Computed values

compound  symmetry  functional  remark  result
TiAlScO5(010) surface  Pnma, #62  r²SCAN  -  surface energy 1.1 J/m2
CuZnSc2AlO6  P2/m  r²SCAN  -  Wulff-averaged surface energy 0.74 J/m2; Wulff area ratio A_{hkl}/A_total for the dominant form 52 %; flatness of the equilibrium crystal shape 2.05; degree of elongation of the equilibrium particle shape 1; Wadell sphericity of the Wulff polyhedron 0.78; E_form (5 nm NP) -2.775 eV/atom
Sr6Mn2Fe2O13  Pc  r2SCAN+U  the magnetic order is undecided  highest magnetic moment on any atom 3.73 μ_B; magnetization 0.42 T; absolute value of the spin polarization at EF 100 %; lowest energy among non-FM spin configurations, referenced to FM -34 meV per magnetic atom
Ti9Gd15O40  Pm, #6  r²SCAN  the magnetic order is undecided  highest magnetic moment on any atom 6.87 μ_B; magnetization 0.08 T; lowest energy among non-FM spin configurations, referenced to FM -3 meV per magnetic atom